We ran GGA-PBEsol on monoclinic NbPdNi$_{2}$Si$_{4}$ (Pm) and found that its average of the 14 shortest interatomic distances from the Nb site is 2.810 Å.